- MgNi3O4 in I4/mmm: r²SCAN+U energy of formation -1.70 eV/atom
- rhombohedral Ta2HfC2 in R-3m: r²SCAN energy of formation -0.86 eV/atom
- tetragonal ZnGeAs2 in P-42c: r²SCAN+rVV10 energy of formation -0.20 eV/atom; vs observed: ZnGeAs2 (I-42d): formation enthalpy -73.2 kJ/mol
- trigonal RhCrF6 in P312: r²SCAN+U energy of formation -2.40 eV/atom
- SrLa2Be2P4ON10 in P4bm: r²SCAN energy of formation -1.36 eV/atom
- tetragonal W3TaHfC2 in I4mm: r²SCAN energy of formation -0.40 eV/atom
- Se11S in C2: r²SCAN+rVV10 energy of formation 0.01 eV/atom
- orthorhombic Al8ZnNi6Tb2Si in Cmmm: r²SCAN energy of formation -0.62 eV/atom